| crystal | space group | method | elastic Debye temperature [K] |
|---|---|---|---|
| In1 S3 Y4 | I4/mmm | HSE06 | 360.9 |
| TaNbNi | Fddd | PBEsol | 333.4 |
| Ni3Fe2Cu3 | Cmmm | PET-OMat-S (machine-learned potential) | 402.8 |
| Pd7Cu2 | C2/m | PBEsol | 316.3 |
| Pb6 S1 Se5 | P-62m | r2SCAN | 191.2 |
| Al1 Ga3 Zr3 | C2/m | PBEsol | 421.1 |
| Ge3 Ni6 Si1 Ti1 | P-6m2 | MACE-MPA-0 (machine-learned potential) | 400.9 |
| Cu2 Ni1 Ti5 | I4/mmm | EAM (force field) | 311.3 |
| Cd1 Cs1 Li1 Te2 | I-4m2 | PBEsol | 160.3 |
| CsLiZrF6 | P312 | PBEsol | 215.3 |
| Al2 Ni1 Sr1 | Cmcm | PBEsol | 377.5 |
| Ca3 Fe1 O4 | Pm-3m | PET-OMat-S (machine-learned potential) | 575.1 |